Hf8C3N3S2 in P-3m1, neutral C-on-S antisite defect (CS), 48-atom cell, from the pure elements
functional: rev-vdW-DF2
remark: doubtful: it includes the strain energy of another functional's geometry
defect formation energy: 2.2 eV

Al2CuY in C2/m, neutral Y vacancy defect (VY) (20-fold site), 36-atom cell, from the pure elements
functional: MACE-MPA-0 (machine-learned potential)
defect formation energy: 3.5 eV

Co4MoNb in R-3m, neutral Co vacancy defect (VCo) (site 1 of 3), 36-atom cell, from the pure elements
functional: SevenNet-l3i5 (machine-learned potential)
defect formation energy: 1.2 eV

ZnRh2Y3Mg3 in P31m, neutral O in an interstitial position (O_i), 27-atom cell, from the pure elements
functional: r²SCAN
defect formation energy: -4.5 eV

Ir2TaTi5 in P-4m2, neutral Ti-on-Ta antisite defect (TiTa), 32-atom cell, from the pure elements
functional: MS-PBEl
remark: doubtful: it includes the strain energy of another functional's geometry
defect formation energy: 0.0 eV

AgPtF6 in R-3, neutral Ag-on-Pt antisite defect (AgPt), 32-atom cell, from the pure elements
functional: PET-MAD-S 1.6 (machine-learned potential)
defect formation energy: 2.2 eV

NaBa3SbO6 in R-3c, neutral Ba vacancy, 44-atom cell, from the pure elements
functional: r²SCAN
defect formation energy: 9.0 eV

Ti5CN4 in I4/mmm, neutral Ti vacancy defect (VTi) (next to 4 C and 2 N), 50-atom cell, from the pure elements
functional: GGA-PBEsol
defect formation energy: 6.1 eV

HfZrFe4 in F-43m, neutral Zr vacancy, 24-atom cell, from the pure elements
functional: GGA-PBEsol
defect formation energy: 3.5 eV

RuLaCa2Sr in P4/mmm, neutral La-on-Ru antisite defect (LaRu), 30-atom cell, from the pure elements
functional: r²SCAN
defect formation energy: 1.7 eV

Cu3AuBa2As4 in P-4m2, neutral As vacancy defect (VAs) (site 2 of 3), 40-atom cell, from the pure elements
functional: HSE06
remark: doubtful: it includes the strain energy of another functional's geometry
defect formation energy: 0.7 eV

ordered Mg7In0.5Ga0.5 in P4/mmm, neutral N in an interstitial position (N_i), 64-atom cell, from the pure elements
functional: MACE-MPA-0 (machine-learned potential)
defect formation energy: -1.2 eV

Al2Ga2NP3 in P3m1, neutral N-on-Al antisite defect (NAl) (next to 4 P), 32-atom cell, from the pure elements
functional: LDA
remark: doubtful: it includes the strain energy of another functional's geometry
defect formation energy: 3.7 eV

PuO2 in Fm-3m, neutral H interstitial, 24-atom cell, O-rich
functional: GGA-PBEsol
defect formation energy: 1.2 eV

GaNi4Zr in F-43m, neutral Ni vacancy defect (VNi), 24-atom cell, from the pure elements
functional: r2SCAN-L
defect formation energy: 1.2 eV

ordered Sc0.25Al0.75N in Amm2, neutral O in an interstitial position (O_i), 64-atom cell, from the pure elements
functional: WC
remark: doubtful: it includes the strain energy of another functional's geometry
defect formation energy: 0.0 eV

Zn2HgSSe2 in Pm, neutral Hg-on-S antisite defect (HgS) (next to 3 Hg and 1 Zn), 24-atom cell, from the pure elements
functional: r²SCAN
defect formation energy: 2.4 eV

Hg4SSe3 in Pmm2, neutral Hg vacancy (next to 1 S and 3 Se), 32-atom cell, from the pure elements
functional: GGA-PBEsol
remark: doubtful
defect formation energy: 1.8 eV

In3AlP3As in Pmm2, neutral Al vacancy, 32-atom cell, from the pure elements
functional: r2SCAN+D4
defect formation energy: 5.3 eV

Ag4Cu in C2/m, neutral N interstitial, 30-atom cell, Cu-rich
functional: PET-OMat-S (machine-learned potential)
defect formation energy: 2.2 eV

ordered Ba0.75Ca0.25F2 in I4/mmm, neutral Ba vacancy defect (VBa) (site 1 of 2), 24-atom cell, from the pure elements
functional: GGA-PBEsol
remark: doubtful: it relaxed to a cell whose proportions differ from the given one's by over 8%
defect formation energy: 13.2 eV

NbWV2S8 in P3m1, neutral S vacancy (site 6 of 8), 36-atom cell, from the pure elements
functional: r2SCAN+rVV10
remark: doubtful: it includes the strain energy of another functional's geometry
defect formation energy: 1.6 eV

Ga6InN7 in R3, neutral N vacancy defect (VN) (site 3 of 3), 28-atom cell, from the pure elements
functional: SevenNet-0 (machine-learned potential)
defect formation energy: 4.0 eV

GaV5Ge2 in C2/c, neutral Ge-on-vanadium antisite defect (Ge_V) (6-fold site), 32-atom cell, from the pure elements
functional: HSE06
remark: doubtful: it includes the strain energy of another functional's geometry
defect formation energy: 1.8 eV